Calculated properties

crystal	case	theory	remark	energy of molecular adsorption, with negative values meaning bound [eV]
bare W(110)	tetrakis(ethylmethylamido)hafnium adsorbed on a full inhibitor layer of aniline (bound by aniline → C6H6N* + ½ H2; 2.0 per nm²), less one molecule per cell,, 1.48 nm² cell	r²SCAN+rVV10	not checked against measurements	-2.09